Calculated properties

Q: What does EAM (force field) give for Fe3Pd in Immm, #71 (remark: without LO-TO splitting)?
A: The top zone-centre optical mode is 305 cm-1.

Task: estimate the DFT (PBEsol) result for silicon(IV) oxide in I41/amd, #141.
Answer: CBM effective mass 0.42 m₀
Experiment gives SiO2 (amorphous) an electron mass of 0.5 m_e (film, tunnelling effective mass, thermally grown thin oxide, Fowler-Nordheim tunnelling).

Task: estimate the PET-MAD-S 1.6 (machine-learned potential) result for Na2MgBr2Cl2 in I4/mmm, #139.
Answer: atomic volume 26.1 Å³ per atom

Task: estimate the DFT (PBEsol) result for Ga2PAs in Cm (remark: doubtful).
Answer: εs 14.1